Simulation summary

Calculations on Zn substituting for Ir at the Σ3 (112)[1-10] symmetric tilt grain boundary in CsCl-type IrAl (substituting on the most open Ir site, one solute atom per 0.88 nm²) with r²SCAN (remark: not checked against measurements) yield a segregation energy from a substitutional site in bulk IrAl (negative if bound) of 0.35 eV.